Computed values

1. vapor-phase ligand metathesis of Ti(CH3)Cl3 with AlCl3 giving TiCl4 and Al(CH3)Cl2: ωB97X-D3(BJ) d(Ti-C) for the reacting bond of reactant 1 2.01 Å, first-reactant Mayer bond order for the Ti–C bond that undergoes reaction 1.20, Ti partial charge in the first reactant (Hirshfeld scheme) 0.45 e, length of the aluminum–chlorine bond that reacts in the second reactant 2.07 Å, Al–Cl Mayer bond order in the second reactant (reacting bond) 1.27, net atomic charge of Al in the second reactant from Hirshfeld analysis 0.54 e
2. insertion reaction Ti(CH3)Cl3 + SiF2 → Ti(SiF2CH3)Cl3 in the gas phase: ωB97X-D3(BJ) distance in the product between the formerly bonded Ti and C atoms 3.68 Å, Mayer bond order of the broken Ti-C bond in the product 0.03, product Ti-Si bond length (bond formed by the reaction) 2.51 Å, Mayer bond order of the new Ti-Si bond in the product 0.91, product Si-C bond length (bond formed by the reaction) 1.85 Å, Mayer bond order of the new Si-C bond in the product 1.15